Crystal; Case; Theory; Remark; Result
amorphous Ga-Zn mixed oxide with a molar Ga-to-Zn ratio of 1:2; "O atom (bonded to 1 Ga and 2 Zn; to 1 Ga and 3 Zn without the defect; 3.29 Å from the defect) at an O vacancy holding one H (charge +1; as H on metal; the missing O was bonded to 3 Ga; nearest metals Ga at 1.8 Å, Ga at 1.9 Å, Ga at 2.5 Å, Zn at 3.4 Å and Zn at 3.6 Å)"; HSE06 on r2SCAN geometries; "such values missed their lab check; a learned potential made the glass; includes a lasting rearrangement of the glass"; C_Q(¹⁷O) 5.77 MHz
amorphous In-Ga oxide (In:Ga = 1:5); "O atom (of a hydroxyl; neighbours Ga at 1.85 Å (which has 4 O), In at 2.12 Å (6 O); H at 1.019 Å; 1.02 Å from the defect) at interstitial H (charge +1; as a hydroxyl; nearest metals Ga at 2.4 Å, Ga at 2.5 Å, In at 2.5 Å, Ga at 2.7 Å and Ga at 3.3 Å)"; r2SCAN; "such values missed their lab check; a learned potential made the glass"; "C_Q(¹⁷O) 6.32 MHz; electric field gradient asymmetry parameter 0.30"
amorphous Ga-Zn oxide (Ga:Zn = 1:1); "O atom (bonded to 1 Ga and 3 Zn; 3.13 Å from the defect) at an O vacancy holding one H (charge -1; as H on metal; the missing O was bonded to 2 Ga and 1 Zn; nearest metals Ga at 1.2 Å, Ga at 1.8 Å, Zn at 2.1 Å, Ga at 3.4 Å and Ga at 3.7 Å)"; HSE06 on r2SCAN geometries; "such values missed their lab check; a learned potential made the glass; metals trap two of the electrons"; C_Q(¹⁷O) 2.46 MHz
amorphous InGaZnO4 of low density (5.24 g/cm³); "O atom (bonded to 1 In and 3 Zn; to 2 In and 2 Zn without the defect; 3.70 Å from the defect) at interstitial H (charge +1; as a hydroxyl; nearest metals Ga at 2.4 Å, Ga at 2.6 Å, In at 2.8 Å, In at 3.1 Å and Zn at 3.3 Å)"; HSE06 on r2SCAN geometries; "such values missed their lab check; a learned potential made the glass; includes a lasting rearrangement of the glass"; C_Q(¹⁷O) -3.03 MHz
amorphous In-Zn mixed oxide with a molar In-to-Zn ratio of 1:5; "O atom (neighbours Zn at 1.97 Å (which has 4 O), Zn at 2.01 Å (4 O), Zn at 2.02 Å (3 O), Zn at 2.06 Å (5 O); 2.65 Å from the defect) at an O vacancy holding one H (charge -1; as H on metal; the missing O was bonded to 1 In and 3 Zn; nearest metals Zn at 1.8 Å, Zn at 2.0 Å, Zn at 2.2 Å, In at 2.7 Å and Zn at 3.0 Å)"; LAK on r2SCAN geometries; "such values missed their lab check; a learned potential made the glass; it may ionize in a larger cell; metals trap two of the electrons, and in HSE06 such forms are almost never as stable as charge +1; includes a lasting rearrangement of the glass"; "C_Q(¹⁷O) -2.10 MHz; electric field gradient asymmetry parameter 0.83"
amorphous Ga-Zn mixed oxide with a molar Ga-to-Zn ratio of 5:1; "O atom (bonded to 3 Ga and 1 Zn; 2.54 Å from the defect) at an O vacancy (charge +2; the missing O was bonded to 2 Ga and 2 Zn; nearest metals Ga at 2.2 Å, Ga at 2.4 Å, Zn at 2.5 Å, Zn at 2.8 Å and Ga at 3.4 Å)"; r2SCAN; "such values missed their lab check; a learned potential made the glass"; "C_Q(¹⁷O) 1.83 MHz; electric field gradient asymmetry parameter 0.77"
amorphous InGaZnO_x (In/Ga/Zn molar ratio 1/3/6); "O atom (neighbours Zn at 1.89 Å (which has 4 O), Zn at 1.91 Å (4 O), Ga at 2.15 Å (4 O), In at 2.44 Å (4 O); 3.12 Å from the defect) at an O vacancy holding one H (charge -1; as H on metal; the missing O was bonded to 1 In, 1 Ga and 2 Zn; nearest metals Zn at 1.9 Å, Zn at 2.0 Å, Ga at 2.0 Å, In at 2.2 Å and Zn at 2.8 Å)"; HSE06 on r2SCAN geometries; "such values missed their lab check; a learned potential made the glass; it may ionize in a larger cell; metals trap two of the electrons, and in HSE06 such forms are almost never as stable as charge +1"; "C_Q(¹⁷O) 3.28 MHz; electric field gradient asymmetry parameter 0.57"
amorphous InGaZnO_x (In/Ga/Zn molar ratio 3/2/1); "O atom (bonded to 1 In, 1 Ga and 1 Zn; 3.16 Å from the defect) at an O vacancy holding one H (charge +1; as H on metal; the missing O was bonded to 4 In; nearest metals In at 2.0 Å, In at 2.2 Å, In at 2.2 Å, In at 2.3 Å and Ga at 3.3 Å)"; r2SCAN; "such values missed their lab check; a learned potential made the glass"; "C_Q(¹⁷O) 4.21 MHz; electric field gradient asymmetry parameter 0.45"
am-In2O3; "O atom (bonded to 4 In; 3.36 Å from the defect) at an O vacancy (charge +2; the missing O was bonded to 4 In; nearest metals In at 2.4 Å, In at 2.4 Å, In at 2.4 Å, In at 2.5 Å and In at 3.1 Å)"; HSE06 on r2SCAN geometries; "such values missed their lab check; a learned potential made the glass"; C_Q(¹⁷O) 2.39 MHz
amorphous In-Zn oxide (In:Zn = 5:1); "O atom (bonded to 3 In; 3.66 Å from the defect) at an O vacancy holding two H (charge +2; as one H on metal and a hydroxyl; the missing O was bonded to 3 In; nearest metals In at 2.0 Å, In at 2.1 Å, In at 2.3 Å, Zn at 3.4 Å and In at 3.6 Å)"; LAK on r2SCAN geometries; "such values missed their lab check; a learned potential made the glass"; C_Q(¹⁷O) 4.42 MHz
amorphous In-Ga-Zn oxide (In:Ga:Zn = 1:2:1); "O atom (bonded to 1 In and 2 Ga; 3.98 Å from the defect) at interstitial H (charge -1; as a hydroxyl; nearest metals Ga at 2.4 Å, Zn at 2.6 Å, In at 3.0 Å, Ga at 3.1 Å and Ga at 3.5 Å)"; r2SCAN; "such values missed their lab check; a learned potential made the glass; it may ionize in a larger cell; metals trap two of the electrons, and in HSE06 such forms are almost never as stable as charge +1"; "C_Q(¹⁷O) -5.10 MHz; electric field gradient asymmetry parameter 0.88"
amorphous In-Ga-Zn oxide (In:Ga:Zn = 2:3:1); "O atom (bonded to 2 In and 1 Ga; 3.23 Å from the defect) at an O vacancy (charge +2; the missing O was bonded to 2 In and 2 Ga; nearest metals Ga at 2.1 Å, In at 2.3 Å, Ga at 2.4 Å, In at 2.7 Å and Ga at 3.3 Å)"; HSE06 on r2SCAN geometries; "such values missed their lab check; a learned potential made the glass"; C_Q(¹⁷O) 4.07 MHz
amorphous In-Ga-Zn oxide (In:Ga:Zn = 5:1:3); "O atom (bonded to 2 In and 1 Zn; 3.90 Å from the defect) at an O vacancy (charge 0; the missing O was bonded to 4 In; nearest metals In at 1.8 Å, In at 1.9 Å, In at 1.9 Å, In at 3.6 Å and In at 3.7 Å)"; HSE06 on r2SCAN geometries; "such values missed their lab check; a learned potential made the glass"; C_Q(¹⁷O) 4.13 MHz
amorphous In-Zn mixed oxide with a molar In-to-Zn ratio of 2:1; O atom (bonded to 2 In and 2 Zn at 1.90 to 2.34 Å), pristine structure from quench run 7; r2SCAN; "such values missed their lab check; a learned potential made the glass"; "C_Q(¹⁷O) -1.73 MHz; electric field gradient asymmetry parameter 0.57"
amorphous InGaZnO_x (In/Ga/Zn molar ratio 4/1/1); "O atom (bonded to 3 In; 2.90 Å from the defect) at an O vacancy with one H 4.0 Å away (charge -1; as H on metal; the missing O was bonded to 4 In; the metals nearest to the vacant site are In at 1.7 Å, In at 1.9 Å, In at 2.0 Å, Zn at 3.7 Å and Ga at 3.8 Å)"; LAK on r2SCAN geometries; "such values missed their lab check; a learned potential made the glass; metals trap two of the electrons, and in HSE06 such forms are almost never as stable as charge +1"; C_Q(¹⁷O) 3.93 MHz
amorphous In-Ga oxide (In:Ga = 1:1); "O atom (bonded to 2 In and 2 Ga; 3.25 Å from the defect) at interstitial H (charge +1; as a hydroxyl; nearest metals Ga at 2.3 Å, Ga at 2.5 Å, In at 2.7 Å, In at 2.8 Å and Ga at 3.3 Å)"; LAK on r2SCAN geometries; "such values missed their lab check; a learned potential made the glass; includes a lasting rearrangement of the glass"; C_Q(¹⁷O) 2.17 MHz
amorphous In-Ga mixed oxide with a molar In-to-Ga ratio of 1:2; O atom (bonded to 2 In and 2 Ga at 1.93 to 2.25 Å), pristine structure from quench run 6; r2SCAN; "such values missed their lab check; a learned potential made the glass"; "C_Q(¹⁷O) 3.07 MHz; electric field gradient asymmetry parameter 0.68"
amorphous Ga-Zn mixed oxide with a molar Ga-to-Zn ratio of 2:1; "O atom (bonded to 1 Ga and 3 Zn; 2.47 Å from the defect) at an O vacancy (charge 0; the missing O was bonded to 2 Ga and 1 Zn; nearest metals Zn at 1.6 Å, Ga at 1.7 Å, Ga at 2.4 Å, Ga at 3.1 Å and Ga at 3.2 Å)"; LAK on r2SCAN geometries; "such values missed their lab check; a learned potential made the glass"; C_Q(¹⁷O) -2.90 MHz
amorphous InGaZnO_x (In/Ga/Zn molar ratio 2/1/3); "O atom (bonded to 1 In and 3 Zn; 3.66 Å from the defect) at interstitial H (charge -1; as a hydroxyl; nearest metals Zn at 2.5 Å, Ga at 2.7 Å, Zn at 2.7 Å, In at 2.9 Å and In at 2.9 Å)"; LAK on r2SCAN geometries; "such values missed their lab check; a learned potential made the glass; it may ionize in a larger cell; metals trap two of the electrons, and in HSE06 such forms are almost never as stable as charge +1; includes a lasting rearrangement of the glass"; C_Q(¹⁷O) -2.69 MHz
amorphous InGaZnO_x (In/Ga/Zn molar ratio 3/1/1); "O atom (bonded to 1 In, 1 Ga and 2 Zn; to 2 In, 1 Ga and 2 Zn without the defect; 2.73 Å from the defect) at interstitial H (charge -1; as H on metal; nearest metals Zn at 1.7 Å, In at 1.8 Å, Zn at 2.8 Å, Ga at 3.1 Å and In at 3.2 Å)"; r2SCAN; "such values missed their lab check; a learned potential made the glass; usually not the lowest form at this charge"; "C_Q(¹⁷O) 3.07 MHz; electric field gradient asymmetry parameter 0.42"
amorphous InGaZnO_x (In/Ga/Zn molar ratio 2/1/2); O atom (bonded to 2 In and 1 Zn at 1.91 to 2.15 Å), pristine structure from quench run 7; r2SCAN; "such values missed their lab check; a learned potential made the glass"; "C_Q(¹⁷O) -5.20 MHz; electric field gradient asymmetry parameter 0.85"
am-Ga2O3; "O atom (neighbours Ga at 1.85 Å (which has 4 O), Ga at 1.87 Å (4 O), Ga at 1.95 Å (5 O); 3.12 Å from the defect) at an O vacancy (charge 0; the missing O was bonded to 3 Ga; nearest metals Ga at 1.6 Å, Ga at 1.7 Å, Ga at 1.8 Å, Ga at 3.2 Å and Ga at 3.4 Å)"; HSE06 on r2SCAN geometries; "such values missed their lab check; a learned potential made the glass"; "C_Q(¹⁷O) 6.38 MHz; electric field gradient asymmetry parameter 0.33"
amorphous In-Ga-Zn oxide (In:Ga:Zn = 1:1:2); "O atom (bonded to 2 Ga and 1 Zn; 2.84 Å from the defect) at interstitial H (charge +1; as a hydroxyl; nearest metals Ga at 2.5 Å, Zn at 2.6 Å, Ga at 2.7 Å, In at 2.7 Å and In at 2.8 Å)"; HSE06 on r2SCAN geometries; "such values missed their lab check; a learned potential made the glass; includes a lasting rearrangement of the glass"; C_Q(¹⁷O) 5.32 MHz
amorphous InGaZnO_x (In/Ga/Zn molar ratio 1/3/2); "O atom (bonded to 1 In, 1 Ga and 1 Zn; 2.96 Å from the defect) at an O vacancy (charge +2; the missing O was bonded to 2 Ga and 1 Zn; nearest metals Ga at 1.9 Å, Zn at 2.6 Å, Ga at 2.6 Å, Ga at 3.3 Å and Zn at 3.4 Å)"; LAK on r2SCAN geometries; "such values missed their lab check; a learned potential made the glass"; C_Q(¹⁷O) 4.44 MHz
amorphous In-Ga oxide (In:Ga = 3:1); "O atom (bonded to 4 In; 3.22 Å from the defect) at interstitial H (charge +1; as a hydroxyl; nearest metals Ga at 2.4 Å, In at 2.6 Å, In at 2.7 Å, In at 2.8 Å and In at 3.1 Å)"; r2SCAN; "such values missed their lab check; a learned potential made the glass; the sign means little, as η is near 1"; "C_Q(¹⁷O) -2.16 MHz; electric field gradient asymmetry parameter 0.91"
amorphous InGaZnO_x (In/Ga/Zn molar ratio 1/4/1); "O atom (bonded to 1 In and 2 Ga; 2.65 Å from the defect) at interstitial H (charge -1; as H on metal; nearest metals Ga at 1.8 Å, In at 1.9 Å, Ga at 2.8 Å, Ga at 3.0 Å and Zn at 3.2 Å)"; LAK on r2SCAN geometries; "such values missed their lab check; a learned potential made the glass; usually not the lowest form at this charge"; C_Q(¹⁷O) 5.67 MHz
amorphous Ga-Zn mixed oxide with a molar Ga-to-Zn ratio of 1:5; O atom (bonded to 4 Zn at 1.95 to 1.97 Å), pristine structure from quench run 7; HSE06 on r2SCAN geometries; "such values missed their lab check; a learned potential made the glass"; C_Q(¹⁷O) 1.16 MHz
amorphous InGaZnO_x (In/Ga/Zn molar ratio 4/2/3); "O atom (bonded to 2 In and 1 Ga; 3.10 Å from the defect) at an O vacancy (charge +2; the missing O was bonded to 1 In, 1 Ga and 1 Zn; nearest metals In at 2.3 Å, Zn at 2.7 Å, Zn at 2.7 Å, Ga at 3.2 Å and Ga at 3.4 Å)"; LAK on r2SCAN geometries; "such values missed their lab check; a learned potential made the glass; includes a lasting rearrangement of the glass"; C_Q(¹⁷O) 4.63 MHz
amorphous In-Ga mixed oxide with a molar In-to-Ga ratio of 2:1; "O atom (neighbours Ga at 1.99 Å (which has 5 O), In at 2.15 Å (5 O), In at 2.19 Å (4 O), In at 2.19 Å (3 O); 2.84 Å from the defect) at an O vacancy holding one H (charge -1; as H on metal; the missing O was bonded to 4 In; nearest metals In at 2.0 Å, In at 2.2 Å, In at 2.4 Å, In at 2.6 Å and Ga at 3.4 Å)"; HSE06 on r2SCAN geometries; "such values missed their lab check; a learned potential made the glass; it may ionize in a larger cell; metals trap two of the electrons, and in HSE06 such forms are almost never as stable as charge +1; includes a lasting rearrangement of the glass"; "C_Q(¹⁷O) -2.62 MHz; electric field gradient asymmetry parameter 0.83"
amorphous In-Zn mixed oxide with a molar In-to-Zn ratio of 1:2; O atom (bonded to 4 Zn at 1.95 to 2.01 Å), pristine structure from quench run 7; r2SCAN; "such values missed their lab check; a learned potential made the glass"; "C_Q(¹⁷O) 2.69 MHz; electric field gradient asymmetry parameter 0.72"